Simulation summary

Al6Zn6YGd2 (space group Fmmm, no. 69) by GGA-PBEsol => mean distance from Gd to its 16 nearest neighbours 3.252 Å